crystal	case	method	remark	result
HCOOH on fluorinated monoclinic HfO2(-111) with 18.3 F/nm²	undissociated, 0.76 molecules/nm²	RPBE-D3//r2SCAN+rVV10	not checked against measurements; the surface is metastable, as it has a lower form; a bond of the surface opens	E_ads (negative for stable adsorption) -0.73 eV
O2 on Cl-precovered Rh(111) (6.0 Cl/nm²)	supercell area of 1.01 nm²	optB88-vdW//rev-vdW-DF2	the same calculation in rev-vdW-DF2 missed its lab check on clean surfaces	adsorption energy (negative values indicate binding) -1.34 eV
InMe3 adsorbed on TiN(111), with a full layer of O in the places of the next N	coverage 1.08 per nm², intact	rev-vdW-DF2	not checked against measurements; an idealized termination; at best metastable, as a reacted form is lower in r2SCAN+rVV10	E_ads (negative for stable adsorption) -0.56 eV
InMe3 adsorbed on Si(111), with one H on each top Si atom	undissociated, 0.87 molecules/nm²	ωB97M-V//r2SCAN+rVV10	not checked against measurements	E_ads (negative for stable adsorption) -0.44 eV